Simulation summary

When the (110) surface of HfNbMn2 (space group Fm-3m) (8.7 Å film) is calculated with SevenNet-0 (machine-learned potential), the surface energy is 2.19 J m-2.
When neutral antisite Rh on the Al sublattice in RhPtAl$_{2}$ (space group Cmmm) (32-atom cell, from the pure elements) is calculated with PBEsol, the formation energy E$_{f}$ is 1.39 eV.
When a neutral vacant Cd site in MgCd$_{2}$Se$_{3}$ (space group Imm2) (30-atom cell) is calculated with HSE06 (remark: doubtful), the cell spin magnetic moment is 2 μB.
When Sr$_{5}$Si$_{4}$ (010) (space group C2/m) (9.6 Å film) is calculated with MACE-MPA-0 (machine-learned potential), the surface energy is 0.73 J m-2.
When neutral antisite Si on the Ge sublattice (site 2 of 2) in ZrGe$_{2}$Si$_{3}$N$_{8}$ (space group Cc) (28-atom cell, from the pure elements) is calculated with PET-OMAD-S+D3(BJ) (machine-learned potential), the formation energy E$_{f}$ is -2.51 eV.
When a neutral vacant Ca site in Ca$_{2}$HgI$_{4}$ (space group R-3m) (28-atom cell, from the pure elements) is calculated with HSE06 (remark: doubtful: it includes the strain energy of another functional's geometry), the formation energy E$_{f}$ is 5.20 eV.
We ran r2SCAN on Pt4Ag2Se5S (space group Cm) and found that its polycrystalline shear modulus in the Voigt-Reuss-Hill approximation is 21.82 GPa, its aggregate Young's modulus Y (VRH) is 58.58 GPa, its formation energy referenced to the P-3m1 phases of Pt$_{2}$AgSe$_{3}$ and Pt$_{2}$AgS$_{3}$ is 2.823 meV atom⁻¹, its isotropic Poisson ratio (VRH) is 0.343, its aggregate compressional wave velocity V$_{P}$ is 3.083 km/s and its isotropic aggregate V$_{S}$ is 1.508 km/s.
When Lu$_{2}$GeTe (space group I-42d) is calculated with r2SCAN, the E$_{f}$ is -0.72 eV per atom.
When Hf$_{3}$Te (100) (space group I-4) (11.1 Å film) is calculated with PBEsol, the density of states within about 0.2 eV of the Fermi energy is 0.916 states/eV per atom.
When a neutral vacant Ti site in CoTi$_{2}$Si$_{2}$ (space group P4/mbm) (30-atom cell, from the pure elements) is calculated with MACE-MPA-0 (machine-learned potential), the formation energy E$_{f}$ is 2.61 eV.
We ran HSE06 on Sc5IrZn4 (space group P4/mmm) (remark: doubtful: it includes the strain energy of another functional's geometry) and found that its E$_{f}$ is -0.57 eV per atom.
When the (001) surface of AuSbS2 (space group P-1) (11.9 Å film) is calculated with r2SCAN+SOC (remark: doubtful: it includes the strain energy of another functional's geometry), the surface energy is 0.20 J m-2.
We ran HSE06 on MgCd$_{3}$SeTe$_{3}$ (11-20) (space group P3m1) (4.5 Å film) and found that its VBM depth below vacuum is 6.27 eV.
We ran HISS on IrNi$_{3}$ (110) (space group P4/mmm) (5.5 Å film) (remark: doubtful: it includes the strain energy of another functional's geometry) and found that its surface energy is 1.40 J m-2.
When LaHf$_{2}$Ir$_{2}$ (100) (space group I4/mmm) (8.9 Å film) is calculated with PBEsol, the density of states within about 0.2 eV of the Fermi energy is 1.202 states/eV per atom.
We ran HISS on Ag$_{2}$SiSeTe$_{2}$ (space group Cmc2$_{1}$) and found that its m$_{e}$* is 0.16 mₑ.